Crystal; System; Functional; Distance from central Al to ligand H [angstrom]; Aluminum–carbon distance [angstrom]; ∠C–Al–H [deg]; Bond angle ∠(H–Al–H) [deg]
gaseous AlH2(CF3); name: dihydrido(trifluoromethyl)aluminium; ωB97X-D3(BJ); 1.573; 2.025; 117; 126